Calculated properties

* triclinic Ga2Al3InN6 (gallium aluminum indium nitride) (space group P1, No. 1): evGW@r²SCAN median photon energy of the optical transitions 9.666 eV
* monoclinic KAlS2 (potassium aluminum sulfide) (space group C2/c, No. 15): HSE median photon energy of the optical transitions 8.530 eV